Calculated properties

transition-state theory on HSE06-D3(BJ)//r²SCAN+rVV10 with a CCSD(T) cluster correction predicts that the reaction O-Si(OMe)3* + H2O → O-Si(OH)(OMe)2* + MeOH (co-reactant's ligand exchange; following O-H* + Si(OMe)4 → O-Si(OMe)3* + MeOH; the grafted Si is bonded to one O of the surface) on α-cristobalite SiO2(101) with a single-silanol density of 4.9 nm⁻² (periodic cell with a 1.63 nm² cross section) (remark: r2SCAN+rVV10 missed its lab check on barriers; a higher saddle may lie on the way) has a log10 of the reaction rate per free site (s⁻¹) from the gas phase at 1 Torr and 100 °C of -9.3, a log10 of the reaction rate per free site (s⁻¹) from the gas phase at 1 Torr and 200 °C of -7.4, a log10 of the reaction rate per free site (s⁻¹) from the gas phase at 1 Torr and 300 °C of -6.1, a log10 of the reaction rate per free site (s⁻¹) from the gas phase at 1 Torr and 400 °C of -5.2, a log10 surface reaction rate constant (s⁻¹, from the adsorbed state, 100 °C) of -7.7 and a log10 surface reaction rate constant (s⁻¹, from the adsorbed state, 200 °C) of -3.9.